Simulation summary

formula  functional  remark  thermodynamic energy threshold E_thr at 0 K [eV]
gas-phase dissociative ionization e⁻ + ZnCl(NEtMe) → Zn(NEtMe)⁺ + Cl + 2 e⁻  CCSD(T)//ωB97X-D3(BJ)  not checked against measurements  11.99